Computed values

With PBEsol, we obtain for CuPt-ordered In₀.₅Ga₀.₅Sb (+1% uniaxial strain along [11-20]) (remark: without LO-TO splitting) a highest zone-center phonon of 205 cm⁻¹. With PBE+D3(BJ), we obtain for Zn₄S₂SeTe in P3m1 a hole mass (harmonic mean over directions) of 0.277 m_e. With PBE, we obtain for the Ba-Cu compound BaCu in P6₃/mmc (+1.2% biaxial strain in the (11-20) plane) a strain normal to the (11-20) plane of -0.571 %. Calculations on a two-dimensional crystal of ordered Hf₀.₇₅Zr₀.₂₅Se₂ (+1.5% uniaxial strain along a shortest lattice vector) with PBEsol yield a calculated band gap of 0.4 eV.